Computed values

- CoS₂ (#164): DFT (PBE) magnetic moment per atom 0.00 μB/atom [measured: CoS2 (pyrite, Pa-3): saturation moment per atom = 0.28 μB]
- LiInF₄ (#60): r2SCAN+rVV10 formation enthalpy -2.98 eV/atom
- ReTeSe (#2): r2SCAN+rVV10 volume per atom 23.1 Å3/atom
- Ni₂SbTe₂ (#194): r2SCAN meta-GGA formation enthalpy -0.27 eV/atom